First-principles data

r2SCAN meta-GGA run on lithium tetrafluoroaluminate (LiAlF4) in P2/c finished: shear modulus = 43.7 GPa, Young's modulus = 108 GPa
r2SCAN meta-GGA run on Al2NiY in Cmcm finished: shear modulus = 64 GPa, Young's modulus = 158 GPa
r2SCAN meta-GGA run on Al2PtLi in Fm-3m finished: shear modulus = 69 GPa, Young's modulus = 177 GPa
r²SCAN+rVV10 run on CdSb2O6 in P-31m finished: shear modulus = 57 GPa, Young's modulus = 149 GPa